{"formula": "Rh2In3", "sg": "P-3m1", "xc": "DFT (PBEsol)", "bulk modulus [GPa]": 132}
{"formula": "monoclinic Hf2Mn", "sg": "C2/m", "xc": "DFT (PBEsol)", "bulk modulus [GPa]": 134}
{"formula": "triclinic Pt4PdCo7", "sg": "P-1", "xc": "PET-OMat-S (machine-learned potential)", "bulk modulus [GPa]": 159}
{"formula": "cubic TaHfW2", "sg": "Fm-3m", "xc": "DFT (r2SCAN)", "bulk modulus [GPa]": 220}
{"formula": "rhombohedral Mg2GaN", "sg": "R-3m", "xc": "PET-OMat-S (machine-learned potential)", "bulk modulus [GPa]": 62}
{"formula": "Sc2In3AlN6", "sg": "P3m1", "xc": "DFT (r2SCAN)", "bulk modulus [GPa]": 206}
{"formula": "Cr5W2", "sg": "I4/mmm", "xc": "PET-OMat-S (machine-learned potential)", "bulk modulus [GPa]": 213}
{"formula": "tetragonal MnInAl2", "sg": "I4/mmm", "xc": "DFT-LDA", "bulk modulus [GPa]": 112}
{"formula": "monoclinic Cs2Se5", "sg": "C2/m", "xc": "DFT (r2SCAN)", "bulk modulus [GPa]": 16}
{"formula": "orthorhombic TiTaCo4Ir2", "sg": "Pmm2", "xc": "PET-OMat-S (machine-learned potential)", "bulk modulus [GPa]": 226}
{"formula": "trigonal KPtO6I", "sg": "P312", "xc": "MACE-MPA-0 (machine-learned potential)", "bulk modulus [GPa]": 47}
{"formula": "C6H18B3Cl6N3Pb3", "sg": "R3c", "xc": "SevenNet-0+D3(BJ) (machine-learned potential)", "bulk modulus [GPa]": 14}
{"formula": "cubic YAgCuIn", "sg": "F-43m", "xc": "PET-OMat-S (machine-learned potential)", "bulk modulus [GPa]": 77}
{"formula": "monoclinic In2Ga4Te5Se", "sg": "Cm", "xc": "PET-MAD-S 1.6+D3(BJ) (machine-learned potential)", "bulk modulus [GPa]": 25}
{"formula": "ScRuIn5", "sg": "P4/mmm", "xc": "DFT (r2SCAN)", "bulk modulus [GPa]": 83}
{"formula": "tetragonal Ti2MoSi2", "sg": "P4/mbm", "xc": "hybrid DFT (HSE06)", "bulk modulus [GPa]": 191}